Computed values

- AuCuIn4 (No. 123), -0.5% biaxial strain in the (110) plane: PET-MAD-S 1.6 (machine-learned potential) (remark: without LO-TO splitting) highest optical phonon frequency at Γ 155 1/cm